First-principles data

reaction Sc(N(CH3)2)3* → Sc(N(CH3)2)2* + N(CH3)2* on Al/Sc-terminated Al3Sc(111) precovered with 3.4 N(CH3)2 per nm², 2.03 nm² surface supercell by RPBE//rev-vdW-DF2 (remark: the layer rearranges into a higher form than its reference, and a lower one may exist) => energy of the transition state relative to the gas-phase reactant 2.69 eV, energy of the transition state less that on the clean surface, both relative to the gas 2.96 eV
reaction Rh(cod)(Cp)* → Rh(Cp)* + cod* on Rh(111) precovered with 7.6 O per nm², 1.57 nm² cell, cod: 1,5-cyclooctadiene by r2SCAN+rVV10//rev-vdW-DF2 (remark: the same calculation in rev-vdW-DF2 missed its lab check on clean surfaces' barriers; the layer has a lower arrangement that the search missed; the saddle has no imaginary mode on a rigid slab; the energy of spin polarization is rev-vdW-DF2's; the search may have missed a lower arrangement of the layer; DFT didn't follow the whole path; the slab's lower magnetic state isn't used) => energy of the transition state relative to the gas-phase reactant 0.30 eV
the reaction SiH3Cl* → SiH2Cl* + H* on Si-terminated tetragonal MoSi2(112) precovered with 9.7 CO per nm², 1.24 nm² cell by rev-vdW-DF2 (remark: this method missed its lab check on clean surfaces' barriers; the layer has a lower arrangement that the search missed; the surface itself rearranges; counts from the reactant's rearranged layer; the top may be too high, as its layer is in a higher form than the reactant's; may include a further rebuilding of the surface; the top lies below the separated reactants or products) => energy of the transition state relative to the gas-phase reactant 0.87 eV, energy of the transition state less that on the clean surface, both relative to the gas 0.88 eV
dissociation of adsorbed SiCl3OC(CH3)(CHC(CH3)(O)) into adsorbed acetylacetonate (acac) and adsorbed SiCl3 on the Co/Si-terminated (110) surface of CoSi2, acac: acetylacetonate by r2SCAN+rVV10//rev-vdW-DF2 (remark: the same calculation in rev-vdW-DF2 missed its lab check; only an estimate, as no saddle converged) => energy of the transition state relative to the gas-phase reactant -1.68 eV
HCOOH* dissociation into COOH* + H* on the Ir(111) surface at an acac coverage of 3.1 nm⁻², 1.61 nm² cell, acac: acetylacetonate by rev-vdW-DF2 (remark: this method missed its lab check on clean surfaces' barriers; the layer has a lower arrangement that the search missed; counts from the reactant's rearranged layer; the top may be too high, as its layer is in a higher form than the reactant's; the search may have missed a lower arrangement of the layer; any barrier to entering the layer is left out) => energy of the transition state relative to the gas-phase reactant 0.03 eV
HCOOH(ads) → HCO(ads) + OH(ads) on Ru(0001) at a p-cymene precoverage of 0.6 nm⁻², 1.59 nm² cell, cymene: p-cymene by rev-vdW-DF2 (remark: this method missed its lab check on clean surfaces' barriers; any barrier to entering the layer is left out) => energy of the transition state relative to the gas-phase reactant -0.51 eV
the reaction Al(CH3)2Cl* → Al(CH3)2* + Cl* on Al/Rh-terminated RhAl(110) precovered with 15.8 Rh per nm², 1.01 nm² cell by RPBE//rev-vdW-DF2 => energy of the transition state relative to the gas-phase reactant -0.91 eV, energy of the transition state less that on the clean surface, both relative to the gas -0.49 eV
elementary step HCHO* → CH2* + O* on Cl-covered Mo(110) with 8.9 preadsorbed Cl atoms per nm², 1.12 nm² surface supercell by rev-vdW-DF2 (remark: this method missed its lab check on clean surfaces' barriers; the layer rearranges into a higher form than its reference, and a lower one may exist; any barrier to entering the layer is left out) => energy of the transition state relative to the gas-phase reactant -0.16 eV
Si2H6(ads) → SiH3SiH2(ads) + H(ads) on Si-terminated Mo3Si(110), N(CH3)2-precovered at 3.7 nm⁻², 1.35 nm² surface supercell by r2SCAN+rVV10//rev-vdW-DF2 (remark: the same calculation in rev-vdW-DF2 missed its lab check on clean surfaces' barriers; the saddle has no imaginary mode on a rigid slab; the layer rearranges into a higher form than its reference, and a lower one may exist; the search may have missed a lower arrangement of the layer) => energy of the transition state relative to the gas-phase reactant -1.57 eV, energy of the transition state less that on the clean surface, both relative to the gas -0.11 eV
the reaction Al(CH3)3* → Al(CH3)2* + CH3* on Al-terminated Al3Ta(110) precovered with 7.2 Br per nm², 1.4 nm² cell by RPBE//rev-vdW-DF2 (remark: the layer has a lower arrangement that the search missed; the surface itself rearranges; counts from the reactant's rearranged layer; may include a further rebuilding of the surface; any barrier to entering the layer is left out) => energy of the transition state relative to the gas-phase reactant 0.83 eV
reaction Cu(P(CH3)3)(Cp)* → Cu(P(CH3)3)* + (Cp)* on Al-terminated θ-CuAl2(001) precovered with 3.3 (Cp) per nm², 1.83 nm² surface supercell by RPBE//rev-vdW-DF2 (remark: the barrier may be far too high, as the path may not begin at the reactant's lowest pose; the surface itself rearranges; the layer rearranges into a higher form than its reference, and a lower one may exist; the search may have missed a lower arrangement of the layer; any barrier to entering the layer is left out) => energy of the transition state relative to the gas-phase reactant 2.34 eV
fragmentation of surface-bound Al(CH3)2Cl into Al(CH3)Cl and CH3 adsorbates on Al-terminated Al3Ti(110) after preadsorption of 8.6 × 10¹⁴ Br atoms/cm², 1.4 nm² surface supercell by optB88-vdW//rev-vdW-DF2 (remark: the same calculation in rev-vdW-DF2 missed its lab check on clean surfaces' barriers; the layer has a lower arrangement that the search missed; counts from the reactant's rearranged layer; the top may be too high, as its layer is in a higher form than the reactant's; may include a further rebuilding of the surface; a lower path, on which other bonds change too, may exist; only an estimate, as no saddle converged) => energy of the transition state relative to the gas-phase reactant 4.34 eV